Simulation summary

[r2SCAN] amorphous Ga-Zn-O with Ga:Zn = 1:2, O atom (bonded to 3 Ga; 2.68 Å from the defect) at an O vacancy holding two H (charge 0; as two H on metals; the missing O was bonded to 1 Ga and 3 Zn; nearest metals Zn at 2.0 Å, Ga at 2.2 Å, Zn at 2.3 Å, Zn at 2.3 Å and Ga at 3.3 Å) (remark: not checked against measurements; a learned potential made the glass; with the core hole its sign may differ): initial-state oxygen 1s core-electron binding energy minus its mean value in the film without defects = 0.61 eV, initial-state chemical shift of the O 1s XPS binding energy from the same atom's defect-free value = -0.30 eV
[PBEsol on HSE06 geometries] wurtzite gallium mononitride, Al incorporated on the Ga sublattice adjacent to a F interstitial defect (Al_Ga–F_i), charge 0, spin 1/2, about Cs symmetry, nucleus: Ga with 4 N at 1.96 to 1.97 Å, 2.56 Å from the atom with the most spin (remark: this charge is never the stable one; the isotropic part lacks core polarization): ⁶⁹Ga isotropic hyperfine coupling = -31.2 MHz, Ga-69 dipolar hyperfine constant A_dip (A∥ = A_iso + 2A_dip) = 1.72 MHz
[r2SCAN] amorphous In-Ga-Zn oxide (In:Ga:Zn = 3:2:1), In atom (bonded to 6 O at 2.11 to 2.56 Å), defect-free, quenched sample 3 (remark: such values missed their lab check, which had only other elements; a learned potential made the glass): nuclear quadrupole interaction constant C_Q(¹¹⁵In) = 97 MHz, quadrupolar asymmetry parameter η_Q = 0.77
[PBEsol] (0001)-oriented α-Al2O3 with a hydroxylated surface (15.3 bridging OH sites/nm²), band of the O-H stretch of OH bonded to Hf (one mode per cell) at the reacting site after the step O-H* + O-Hf(OH)3* → (O)2Hf(OH)2* + H2O (earlier: HfCl4 binds at O-H and loses Cl as HCl, then H2O replaces the grafted group's Cl with OH, releasing HCl (three times)), cell area 1.4 nm² (remark: not checked against measurements; the product may have lower forms): integrated IR absorption intensity per cell, polarised along the surface normal = 52 km/mol
[PBEsol on r2SCAN geometries] Mo(110)/a-Al2O3/Mo(110) stack with 6.2 extra O atoms per nm², interstitial C (in the electrode's outer plane; nearest its centre are C at 0.0 Å, Mo at 2.0 Å and Mo at 2.0 Å) in a stack (remark: atoms' shifts narrowly missed their lab check; one small model of the interface; the stack has a lower, rebuilt form; includes a wider rearrangement of the stack): initial-state Mo 3d XPS shift produced by the defect at a single atomic site 3.8 Å from its center = -0.05 eV
[harmonic transition-state theory on RPBE//rev-vdW-DF2] H-elimination step cyclo[CH2CH2CH2CH2CH2CH2CHCH]* → cyclo[CH2CH2CH2CHCH2CH2CHCH]* + H* on an Rh(100) slab: base-10 logarithm of the forward reaction rate constant in s⁻¹ at 200 °C = 0.2, base-10 logarithm of the forward reaction rate constant in s⁻¹ at 300 °C = 2.3, base-10 logarithm of the forward reaction rate constant in s⁻¹ at 400 °C = 3.8, base-10 logarithm of the per-site reverse rate constant in s⁻¹ at 300 °C and unit coverages = 8.0, log10 of the reactive uptake coefficient per gas-surface collision at T = 300 °C = -12.2
[r2SCAN+rVV10] pristine Ru(0001), band of the antisymmetric deformation of CH3 bonded to N (mixed with the umbrella of CH3 bonded to N; the higher in wavenumber of 2 such; 16 modes per cell) at the reacting site after the step Ta(NMe2)5 → Ta(NMe2)4* + NMe2*, cell area 1.0 nm² (remark: not checked against measurements; the product may have lower forms): integrated IR absorption intensity per cell, polarised along the surface normal = 11 km/mol
[r2SCAN+rVV10//rev-vdW-DF2] AlFI(ads) → AlI(ads) + F(ads) on Al-terminated Ni2Al3(10-11) (remark: this method puts whole depositions too far uphill): ΔE_rxn (species adsorbed separately) = -0.42 eV
[r2SCAN+rVV10] α-cristobalite SiO2(101) with a single-silanol surface concentration of 4.9 × 10¹⁴ cm⁻², reaction Si-O-H* + SiCl4 → Si-O-SiCl3* + HCl (next cycle's ligand exchange; following O-H* + SiCl4 → O-SiCl3* + HCl and then O-SiCl3* + H2O → O-SiCl2(OH)* + HCl and then O-SiCl2(OH)* + H2O → O-SiCl(OH)2* + HCl and then O-SiCl(OH)2* + H2O → O-Si(OH)3* + HCl; the grafted Si is bonded to one O of the surface), 1.63 nm² supercell: saddle-point distance R(H···Cl) of the bond formed in the reaction = 1.94 Å, saddle-point distance R(Si···O) of the bond formed in the reaction = 1.70 Å, saddle-point distance R(H···O) of the bond formed in the reaction = 1.11 Å, transition-state O-H bond length, shorter of the two bonds broken = 1.02 Å, transition-state O-H bond length, longer of the two bonds broken = 1.31 Å, saddle-point distance R(Si···Cl) of the bond broken in the reaction = 2.30 Å
[DD-PBE0 on HSE06 geometries] m-zirconium(IV) oxide, Y incorporated on the Zr sublattice adjacent to a H interstitial defect (Y_Zr–H_i), charge +1, spin 1/2, about C1 symmetry, nucleus: O with 2 Zr at 2.03 to 2.10 Å and 1 Y at 2.16 Å, 2.74 Å from the atom with the most spin (remark: a lower, rearranged state exists; the sign means little, as η is near 1): eQV_zz/h at the ¹⁷O nucleus = 1.14 MHz
[PBEsol ΔSCF on r2SCAN+rVV10 geometries] pristine (-111) facet of m-HfO2, C atom (in C8H24N4Ta; bonded to 3 H and N; one of 8 alike) of the adsorbed product of the step Ta(NMe2)5 → Ta(NMe2)4* + NMe2*, adsorbate coverage of 0.76 per nm² (remark: its lab check passed, but had no case like this; the product may have lower forms): BE(C 1s) relative to E_vac of the surface prior to adsorption (single-line experimental calibration) = 290.85 eV
[r2SCAN+rVV10] hydroxylated MgO(111), with 13.1 bridging OH per nm², etch step *Mg + *OH + HF(g) + H2O(g) → *Mg-F + H2O(g) + H2O(g) (HF turning OH into H2O, with H2O as the proton's relay), 0.91 nm² cell (remark: not checked against measurements): ΔE_ads of the co-adsorbed reactant pair (negative if favorable) = -1.32 eV, reaction energy from separated reactants to separated products = -0.94 eV
[PBEsol] perovskite (BaTiO3)_8 containing 4 substitutional Pb at Ba positions, one quasi-random supercell, stress: none, space group: P42mc, pseudocubic axes: a ≤ b ≤ c (remark: not checked against measurements; the cell is polar, so this may be a frozen ferroelectric's response; includes local shifts around the defects): polarization estimated from nominal ionic charges = 39.4 μC/cm2
[HSE06] β-Si3N4 (P63/m), Al on Si's site next to interstitial H, net spin 0 μB at charge 0 and 1 μB at charge -1, in a metastable form at charge -1 (remark: one charge is never the lowest (negative U)): mass-weighted displacement ΔQ between charge states 0 and -1 = 2.01 amu^½ Å, peak atomic displacement for the 0/-1 charge-state pair = 0.19 Å
[PBE0-D3(BJ)/SMD//B3LYP-D4 with 12 explicit outer waters] ligand exchange reaction [Rh(H2O)6]³⁺ + C2H3O2⁻ → [Rh(C2H3O2)(H2O)5]²⁺ + H2O in water, ligand, in any protonation state: acetate (remark: the same calculation in ωB97M-V/SMD missed its lab check; the method's mean absolute error on like measurements is 3.3 log units): log10 of the stability constant at 25 °C = 5.9
[r2SCAN] 3C-SiC (F-43m) with Se on 1.56% of the C sites (7.6×10²⁰ cm⁻³), periodic array of neutral dopants, at the undoped r2SCAN lattice, no spin-orbit coupling (remark: not checked against measurements): E_F relative to the CB edge (undoped host, equal number of excess electrons, jellium countercharge) = 0.644 eV
[RPBE//r2SCAN+rVV10] hydroxylated wurtzite ZnO(0001), with 5.6 bridging OH per nm², etch step *Zn + *OH + HF(g) + H2O(g) → *Zn-F + H2O(g) + H2O(g) (HF turning OH into H2O, with H2O as the proton's relay), 1.08 nm² cell (remark: not checked against measurements; a better way to the gas may need less; other bonds change too; the polar slab has an unscreened field): energy required to desorb both gaseous products = 1.50 eV
[binary-encounter-Bethe (BEB) theory on G0W0 levels//ωB97X-D3(BJ)] gaseous SiH3(StBu), name: (tert-butanethiolato)silane (remark: not checked against measurements): electron-impact TICS at 10 eV = 0.182 Å², electron-impact TICS at 12 eV = 0.824 Å², electron-impact TICS at 15 eV = 3.12 Å², electron-impact TICS at 20 eV = 7.96 Å², electron-impact TICS at 30 eV = 14.7 Å², electron-impact TICS at 50 eV = 19.5 Å²
[r2SCAN+rVV10] (110)-oriented GaP surface, otherwise free of adsorbates, reaction C2H5* + H* → C2H6(g) (recombinative desorption) at two top atoms that face each other across a trough (Ga-C2H5 and P-H), 1.25 nm² supercell (remark: its k-points omit Γ, so the gap may be too wide): top of the slab's occupied states referenced to vacuum before the step = -5.53 eV, position of the initial slab's lowest empty electronic state relative to E_vac = -3.79 eV, vacuum-aligned highest occupied eigenvalue of the slab in the final state without any gas-phase product = -5.79 eV
[r2SCAN] amorphous multicomponent oxide with In, Ga and Zn cations in a mole ratio of 2:1:3, Zn atom (bonded to 5 O; 2.53 Å from the defect) at interstitial H (charge -1; as a hydroxyl; nearest metals In at 2.3 Å, In at 2.5 Å, Zn at 2.5 Å, Zn at 2.6 Å and Zn at 2.7 Å) (remark: not checked against measurements; a learned potential made the glass; metals trap two of the electrons, and in HSE06 such forms are almost never as stable as charge +1; without the cell's charged background, about 0.2 eV higher per unit of positive charge; with the core hole its sign may differ): initial-state zinc 1s core-electron binding energy minus its mean value in the film without defects = -0.23 eV, initial-state chemical shift of the Zn 1s XPS binding energy from the same atom's defect-free value = -0.02 eV
[RPBE] Re (rhenium) (P63/mmc), fully relaxed (0001)[1-100] shear deformation (remark: in r2SCAN the structure is unstable, or nearly so, even before it's strained): shear force per unit deformed area at 8.8% shear strain = 10.1 GPa, shear force per unit deformed area at 9.2% shear strain = 9.87 GPa, shear force per unit deformed area at 9.6% shear strain = 9.40 GPa, shear force per unit deformed area at 10.5% shear strain = 8.63 GPa
[LAK on r2SCAN geometries] amorphous Ga-Zn-O with Ga:Zn = 5:1, Ga atom (bonded to 5 O; 3.61 Å from the defect) at an O vacancy (charge +2; the missing O was bonded to 2 Ga and 2 Zn; nearest metals Ga at 2.2 Å, Ga at 2.4 Å, Zn at 2.5 Å, Zn at 2.8 Å and Ga at 3.4 Å) (remark: such values missed their lab check; a learned potential made the glass): ⁷¹Ga C_Q = 18.6 MHz
[r2SCAN+rVV10] amorphous LaAlO3, reaction Al-O + NH3 → Al-NH2 + H-O of one molecule with one Al-O bond, at one 1.78 Å bond picked for a low transition state and for a low product, with the attacked Al bonded to 4 O, and the leaving O to 3 Al and 1 La at angles of 91°, 92° and 175° to the bond, at the transition state (remark: a learned potential made the glass; other bonds change too): q_Bader(attacked Al) = 2.47 e, Bader charge on the leaving O atom = -1.55 e, QTAIM charge of the molecule's N atom = -1.63 e, Bader charge q(H) of the transferred atom = 0.58 e
[transition-state theory on r2SCAN+rVV10] otherwise chlorine-terminated Ge(001) 2x1 surface, reaction SnH4(g) → SnH3* + H* (dissociative adsorption) at the two atoms of one dimer (bare Ge and bare Ge), 2.56 nm² surface cell (remark: this method missed its lab check on barriers): log₁₀ of the first-order rate constant for reaction from the adsorbed state, in s⁻¹, at 300 °C = 10.6, log₁₀ of the first-order rate constant for reaction from the adsorbed state, in s⁻¹, at 400 °C = 10.9, log₁₀ of the first-order rate constant for reaction from the adsorbed state, in s⁻¹, at 500 °C = 11.0